{"formula": "LaOH", "sg": "P4/nmm", "case": "As at the O position (AsO), substitution level 1/8", "xc": "AM05", "remark": "doubtful", "M_tot per cell [μB]": 0.500, "highest spin moment of any atom [μB]": 0.138}